According to RPBE//rev-vdW-DF2, the elementary step CH3CH2OH(ad) → CH3CH2O(ad) + H(ad) on acac-modified Rh(111) (ligand density 1.9 nm⁻²) (1.57 nm² cell, acac: acetylacetonate) (remark: not checked against measurements) has a ΔEr (each adsorbed species calculated separately) of 0.42 eV.

According to RPBE on r²SCAN geometries, Si migration by the vacancy mechanism in HfB2 (P6/mmm) (on Hf's site, paired with a vacancy of Hf, rich limits set by the pure elements or spontaneous vacancies, ignoring other compounds) (remark: the same calculation in r2SCAN missed its lab check; may not be converged with the cell's size; diffusion in real samples may be far faster) has an Ea for diffusion, equilibrium cv, Hf-rich of 7.91 eV and an Ea for diffusion, equilibrium cv, B-rich of 4.98 eV.

According to RPBE on r²SCAN geometries, vacancy-mediated migration of Ir in rhenium (P63/mmc) (substituting for Re, as a complex with a vacant Re site) (remark: not checked against measurements) has a migration energy for three-dimensional diffusion of 2.26 eV, a highest transition-state energy among the impurity hops, referenced to the ground-state impurity–vacancy complex of 2.26 eV and a solute–vacancy binding energy (positive = attractive) of 0.04 eV.

At the LAK on r²SCAN geometries level, a Ga atom (bonded to 4 O; 3.65 Å from the defect) at an O vacancy with one H 2.3 Å away (charge -1; as H on metal; the missing O was bonded to 3 In and 1 Ga; the metals nearest to the vacant site are In at 1.9 Å, In at 1.9 Å, Ga at 2.1 Å, In at 2.6 Å and Ga at 3.6 Å) in non-crystalline InGaZnO4 (remark: such values missed their lab check; a learned potential made the glass; it may ionize in a larger cell; metals trap two of the electrons, and in HSE06 such forms are almost never as stable as charge +1) shows a ⁷¹Ga quadrupolar coupling constant C_Q of 11.5 MHz.

At the r²SCAN+rVV10 level, Nb single atom on defective free-standing 1H-WSe2 monolayer with a four-atom vacancy (1 W + 3 neighbouring Se) cut from the upper side (initial adsorption site, atom arriving from below) (remark: this method missed its lab check) shows a height above the mid-plane of the sheet of -0.16 Å.

According to RPBE on rescaled r²SCAN geometries, a free-standing 0.77 nm diameter [110] nanowire of Ru2Al3 (I4/mmm) (15 atoms per repeat, as Al9Ru6, 300 K, current along the wire) (remark: not checked against measurements) has a Sharvin conductance of 4.94 G₀, a G_ballistic/A of 0.802 ×10¹⁵ S/m², a specific ballistic conductance (G/A) divided by its bulk value of 1.60 and a bulk-normalized conductivity (CRTA, same τ as bulk) of 1.59.

According to PBEsol on r²SCAN geometries, Au on Ti's site in RuTi (Pm-3m) (rich limits set by the pure elements or spontaneous vacancies, ignoring other compounds) (remark: not checked against measurements; may not be converged with the cell's size) has a heat of solution of bulk gold at the Ru-rich limit of 0.66 eV and a heat of solution of bulk gold at the Ti-rich limit of 2.17 eV.

At the r²SCAN on HSE06 geometries level, the Si-Hf pair (Si_Al–Hf_Al) in sapphire (aluminum oxide) (charge +1, spin 1/2, about C3 symmetry, nucleus: Al with 6 O at 1.80 to 2.10 Å, 2.94 Å from the atom with the most spin, mean of 3 alike) (remark: this charge is never the stable one) shows a ²⁷Al quadrupolar coupling constant of -5.00 MHz and a spin density integrated over the atom's Voronoi cell of 0.000 electrons.

At the HSE06 ΔSCF on r²SCAN geometries level, a Zn atom (neighbours O at 1.89, 1.95, 1.98 and 2.30 Å; nearest metal Ga at 3.00 Å) in amorphous In-Ga-Zn-O (In:Ga:Zn = 2:3:1) (quenched structure 5, no defects) (remark: not checked against measurements; a learned potential made the glass) shows a Zn 2p chemical shift in binding energy, referenced to the average of all Zn sites in the defect-free film of -0.12 eV.

At the DFT-r2SCAN level, TiAl3 (I4/mmm) (D022 structure, in shear on (010) along [100], other stresses relaxed) shows a stiffness of the softest long-wavelength acoustic mode at a shear strain of 21% of 20.1 GPa.

According to HSE06 on r²SCAN geometries, Mg interstitial at the perfect 1/3⟨11-20⟩(0001) screw dislocation in aluminum nitride (P63mc) (Burgers vector 1/3⟨11-20⟩, line along ⟨11-20⟩, core structure: shuffle set, in the middle of a six-membered ring, one defect per 12.4 Å of line) (remark: the same calculation in r2SCAN missed its lab check in Si; the core shifts or is rebuilt, so it depends on the defects' spacing) has an Eb to the dislocation (Eb > 0 attractive), EF at midgap, q_core = +1, q_bulk = +2 of 1.97 eV, an Eb to the dislocation (q = +2, Eb > 0 attractive) of 1.47 eV, an Eb to the dislocation (q = 0, Eb > 0 attractive) of 5.87 eV and an Eb to the dislocation (q = -2, Eb > 0 attractive) of 6.68 eV.

According to DFT-HSE06, a Si vacancy with added 3 H near the interface of nitrided SiO2 on 4H-SiC(11-20) (2.2 Å into the 4H-SiC from interface 1) (remark: one site in one model; a broken-symmetry spin state; not checked against measurements) has a total binding energy with respect to 3 isolated H atoms (positive = stable), with the charge state held at -1 of 12.73 eV.

According to DD-r²SCAN, the O-Al pair (O_N–Al_Si) in beta-silicon nitride (N site with 3 Si ligands, mean bond length 1.73 Å, net spin moment 0 μB when the charge is 0 and 1 μB when it is -1) (remark: one charge is never the lowest (negative U); one vibration describes it poorly; from an extrapolated curve; such values missed their lab check) has a Huang–Rhys factor in charge state -1, starting from the geometry of charge state 0 of 58.

According to r²SCAN+rVV10, planar-constrained hexagonal h-AlN with 16.7% of the cations replaced by Be and 16.7% by Si (fully relaxed, single Al32Be8Si8N48 SQS) has an effective CN of Al of 4.5, a mean Al bond length of 1.923 Å, an effective CN of Be of 3.2, a mean Be bond length of 1.777 Å, an effective CN of Si of 4.1 and a mean Si bond length of 1.797 Å.

At the TASK on r²SCAN+rVV10 geometries level, 2H-MoSe2 (P63/mmc) with F on 1% of the Se sites (3.2×10²⁰ cm⁻³) (bulk layered crystal, periodic array of neutral dopants, at the undoped r2SCAN+rVV10 lattice, site symmetry m, no spin-orbit coupling) (remark: not checked against measurements; another form is close in energy, and other methods may prefer it) shows a calculated mean energy of the in-gap dopant band (majority spin, VBM = 0) of 0.40 eV, a calculated energy of the in-gap impurity band bottom in the majority-spin channel with respect to the valence band edge of 0.39 eV, a calculated upper limit of the majority-spin band of impurity gap states above the valence-band maximum (VBM) of 0.40 eV, an occupied fraction of the impurity-derived majority-spin gap states of 100 %, a dopant (F) contribution to the spin-majority defect band in the gap of 5 % and a contribution from the neighbours of F to the impurity band in the band gap (majority spin) of 63 %.

According to HSE06 ΔSCF, an O atom (bonded to 1 Si at 1.57 Å and 1 Hf at 2.00 Å with an angle of 152°; 3.1 Å from the defect's centre; 1.5 Å into the amorphous SiO2 from the interface) at an O vacancy with added 2 H (charge -2; 1.2 Å into the monoclinic HfO2 from the interface) in a stack of m-HfO2(001) on a-SiO2 (remark: atoms' shifts narrowly missed their lab check; one small model of the interface) has a defect-induced shift in the O 1s binding energy of the same atom of -0.72 eV.

At the DFT-HSE06 level, the O-W pair (O_i–W_Hf) in monoclinic hafnia (P21/c) (charge +1, spin 1/2, about C1 symmetry, nucleus: Hf with 8 O at 2.02 to 2.48 Å, 2.17 Å from the atom with the most spin) (remark: this charge is never the stable one) shows a spin density integrated over the atom's Voronoi cell of -0.013 electrons, a site-projected net spin of s character (PAW sphere) of -0.001 electrons, an atomic p spin population ρp (PAW sphere) of -0.001 electrons and a d-orbital spin population in the atom's PAW sphere of -0.013 electrons.

According to transition-state theory on HSE06-D3(BJ)//r²SCAN+rVV10, the etch step (*O)2SiF2 + CH3F(g) → (*O)SiF3 + *OCH3 (CH3F breaking the Si-O back bond; once the site has reacted with 1 HF) on amorphous SiO2 with a surface F coverage of 4.1 nm⁻² (cleavage of the 1.60 Å bond of the Si initially coordinated by F at 1.56 and 1.57 Å and O at 1.60 and 1.60 Å, cell area 1.45 nm²) (remark: r2SCAN+rVV10 missed its lab check on barriers; one patch of a glass that a learned potential made; one site of one small amorphous model; the surface is metastable, as it has a lower form) has a log10 of the reaction rate per free site in s⁻¹ from the gas phase at 1 Torr and 25 °C of -38.4, a log10 of the reaction rate per free site in s⁻¹ from the gas phase at 1 Torr and 250 °C of -21.2, a log10 of the reaction rate per free site in s⁻¹ from the gas phase at 1 Torr and 600 °C of -11.8, a log base 10 of the per-second reaction rate constant of the adsorbed species at 25 °C of -31.7 and a log base 10 of the per-second reaction rate constant of the adsorbed species at 250 °C of -13.1.

At the RPBE on r²SCAN geometries level, vacancy-mediated migration of Ge in niobium mononitride (P-6m2) (substituting for Nb, as a complex with a vacant Nb site) (remark: not checked against measurements) shows a solute–vacancy binding energy (positive = attractive) of 0.12 eV.

According to r²SCAN ΔSCF, the Sn-Li pair (Sn_Ga–Li_Ga) in monoclinic gallium(III) oxide (charge -1, on the Ga site with 6 O at 1.94 to 2.07 Å, atom: O with 1 Ga at 1.80 Å, 1 Sn at 1.97 Å and 1 Li at 2.07 Å, 2.0 Å from the defect) (remark: such values missed their lab check) has an oxygen 1s core-electron binding energy minus its value at the same site in the defect-free lattice of -0.78 eV, an O 1s core-level binding energy shift relative to the average over O sites in the perfect crystal of -1.01 eV, an O 1s BE shift due to initial-state effects, relative to the same lattice site in the pristine bulk of -0.78 eV and a core-hole screening component of the oxygen 1s XPS chemical shift vs. the same crystallographic site in the defect-free crystal of 0.00 eV.

According to RPBE//r²SCAN+rVV10, the reaction 1/2 I2(g) → I(surface) on I-covered Nb(110) at a coverage of 4.3 I atoms/nm², starting from the clean surface (cell area 0.92 nm²) (remark: r2SCAN+rVV10 missed its lab check) has a mean ΔE_rxn from zero up to this coverage of -2.35 eV and an incremental reaction energy, averaged from 3.3 per nm² up to this coverage of -2.14 eV.

According to DFT-HSE06, the H-vacancy pair (H_i–Vac_P) in 3C-gallium(III) phosphide (charge -1, spin 1/2, about Cs symmetry, nucleus: Ga with 4 P at 2.36 to 2.37 Å, 3.96 Å from the atom with the most spin, mean of 2 alike) has a spin density integrated over the atom's Voronoi cell of 0.020 electrons, a site-projected net spin of s character (PAW sphere) of 0.006 electrons, an atomic p spin population ρp (PAW sphere) of 0.009 electrons and a d-orbital spin population in the atom's PAW sphere of 0.004 electrons.

At the harmonic transition-state theory on r²SCAN+rVV10//rev-vdW-DF2 level, the decomposition CH3OH* → CH3* + OH* at 1.9 (Cp) nm⁻² precoverage on Ru(0001) (A = 1.59 nm²) (remark: the same calculation in rev-vdW-DF2 missed its lab check on clean surfaces' barriers) shows a log10(kf/s⁻¹) at 200 °C of -4.5, a log10(kf/s⁻¹) at 300 °C of -1.3, a log10(kf/s⁻¹) at 400 °C of 0.9, a log10 of the site-normalized backward rate constant in s⁻¹ at unit coverages, 300 °C of -11.0 and a log10 of the reactive sticking coefficient at 300 °C, neglecting site blocking by the layer of -11.3.

At the PBEsol on r²SCAN+rVV10 geometries level, a shorted FeCAP made of (001)-oriented Pca21 Hf0.5Zr0.5O2 and (111)-oriented, titanium-terminated TiN electrodes (8 cation layers thick, ordered alloy, rock-salt TiN strained to match the film, abrupt interfaces, single domain, polarization referenced to cubic fluorite, 1/2 extra H per outermost cation at the top interface, polarization pointing toward that interface) (remark: the same calculation in HSE06 missed its lab check) shows a conduction-band offset from the electrode Fermi level (P away from the interface) of 0.83 eV, a Schottky barrier for electrons ΦBn (P toward the contact) of 1.27 eV, a p-type SBH (polarization away from the interface) of 3.23 eV and an EF − EV at the interface that the polarisation points towards of 2.78 eV.